Task: estimate the r²SCAN+U+rVV10 result for NiAu₂F₈ [C2, monoclinic].
Answer: E_form -1.44 eV/atom

Q: What does r2SCAN give for ZrVPd6 [P4/mmm]?
A: The E_form is -0.56 eV/atom.